## K3LiI4 (Pm-3m)
GGA-PBEsol results
remark: doubtful: the cell and its end members may not have kept one structure
mixing energy relative to KI and LiI in the Fm3̄m structure: 67.40 meV/atom